First-principles data

Q: What does DFT (r2SCAN) give for Ba2NiRhZn6 [R-3m]?
A: The lowest plasmon energy is 10.63 eV and the hyperbolic spectral bandwidth Δ(ħω) is 0.00 eV.

Q: What does DFT (r2SCAN) give for Mg2Ru5B4 [Pbam]?
A: The lowest plasmon energy is 23.78 eV and the hyperbolic spectral bandwidth Δ(ħω) is 0.00 eV.

Task: estimate the DFT (r2SCAN) result for CaPtAl [Pnma].
Answer: lowest plasmon energy 12.60 eV and hyperbolic spectral bandwidth Δ(ħω) 0.00 eV

Task: estimate the DFT (r2SCAN) result for Hf2NbC2 [C2/c].
Answer: lowest plasmon energy 19.86 eV and hyperbolic spectral bandwidth Δ(ħω) 0.00 eV

Task: estimate the DFT (r2SCAN) result for CeZn5 [P6/mmm].
Answer: lowest plasmon energy 11.65 eV

Q: What does DFT (r2SCAN) give for BaMgPt2Zn [I-4m2]?
A: The lowest plasmon energy is 6.16 eV.

Q: What does DFT (r2SCAN) give for Pt4SnSb3 [Pmm2]?
A: The lowest plasmon energy is 15.80 eV.

Task: estimate the DFT (r2SCAN) result for Ir4PdAl5 [P4/mmm].
Answer: lowest plasmon energy 20.94 eV